La2Si2O7 [C2/m]
functional: DFT (PBEsol)
softest optical mode frequency at q = 0 (negative if unstable): 49.47 1/cm
mean high-frequency relative permittivity: 3.412
n_∞ (orientational average): 1.847
experiment: La2Si2O7 (phase not stated): refractive index = 1.762 (at 589 nm, greatest principal value)

MgCu2Sn [Fm-3m]
functional: DFT (PBEsol)
softest optical mode frequency at q = 0 (negative if unstable): 99.07 1/cm